Simulation summary

Compound & System & Functional & Remark & (2+/0) defect level below the bottom of the conduction band [eV] & Energy separation E$_{C}$ − E$_{T}$ for the +2/0 transition, each charge state having made any downhill hop [eV] \\
\hline
V_O with two trapped H atoms in a-InGaZnO$_{4}$ quenched at 3 K/ps & avg. over sites & HISS & a learned potential made the glass; not checked against measurements & -0.11 & -0.07 \\